{"formula": "In2TlRbI2Cl2", "sg": "P2/m, #10", "xc": "PBEsol0+SOC", "remark": "doubtful: the cell and its end members may not have kept one structure", "ΔE_mix vs. P2/m RbTlIn2I4 and P2/m RbTlIn2Cl4 [meV per atom]": 59.29}